Calculated properties

At the CCSD(T)//ωB97X-D3(BJ) level, the gas-phase dissociative electron attachment e⁻ + ScPhCl2 → ScPhCl + Cl⁻ (remark: not checked against measurements) shows a minimum energy thermochemically required for the reaction at 0 K of 1.85 eV.
At the PBEsol level, randomly distributed substitutional Ga on Al sites in Al3Sc (Pm-3m, no. 221) (25.0 defects per 100 lattice sites, i.e. 33% of the Al sublattice) shows a minimum Ga–Ga nearest-neighbor distance of 2.85 Å, a d_min(Ga–Sc) of 2.82 Å, a d_min(Ga–Al) of 2.82 Å, a minimum Sc–Sc nearest-neighbor distance of 3.95 Å, a d_min(Sc–Al) of 2.84 Å and a minimum Al–Al nearest-neighbor distance of 2.82 Å.